{"compound": "GeBi2SeTe3", "space_group": "R3m", "system": "ε_biax = +3.6% in the (11-20) plane, all other strains zero", "method": "GFN1-xTB (tight binding)", "strain energy E_s [meV atom⁻¹]": 24.18, "mean in-plane normal stress in the tension-positive convention [GPa]": 2.833}
{"compound": "Ca5NbO6", "space_group": "C2/m", "system": "+1.2% uniaxial strain along [100]", "method": "PET-OMat-S (machine-learned potential)", "strain energy E_s [meV atom⁻¹]": 1.083, "uniaxial stress (+ tensile, − compressive) [GPa]": 2.113}
{"compound": "TiNiGe", "space_group": "Pnma", "system": "-2% uniaxial strain along [010]", "method": "MACE-MPA-0 (machine-learned potential)", "strain energy E_s [meV atom⁻¹]": 2.182, "uniaxial stress (+ tensile, − compressive) [GPa]": -2.447}
{"compound": "Ti2W", "space_group": "I4/mmm", "system": "-3% biaxial strain in the (001) plane", "method": "EAM (force field)", "remark": "doubtful: it relaxed to a cell whose proportions differ from the given one's by over 8%", "strain energy E_s [meV atom⁻¹]": 3.352, "mean in-plane normal stress in the tension-positive convention [GPa]": 2.463}
{"compound": "NiPtCo2Cu2", "space_group": "P4/mmm", "system": "(001) in-plane biaxial strain of +1%", "method": "EAM (force field)", "strain energy E_s [meV atom⁻¹]": 0.846, "mean in-plane normal stress in the tension-positive convention [GPa]": 1.127}
{"compound": "GaInPAs", "space_group": "Pmm2", "system": "[001] axis strained uniaxially by -3.6%", "method": "LDA", "strain energy E_s [meV atom⁻¹]": 6.437, "uniaxial stress (+ tensile, − compressive) [GPa]": -2.314}
{"compound": "TiSi4C5", "space_group": "I-4", "system": "(001) in-plane biaxial strain of +1.2%", "method": "revTPSS", "strain energy E_s [meV atom⁻¹]": 2.786, "mean in-plane normal stress in the tension-positive convention [GPa]": 3.612}
{"compound": "delafossite silver gallate", "space_group": "R-3m", "system": "under uniaxial strain of +2% in the [11-20] direction, other dimensions fixed", "method": "PBEsol", "strain energy E_s [meV atom⁻¹]": 3.452, "uniaxial stress (+ tensile, − compressive) [GPa]": 4.520}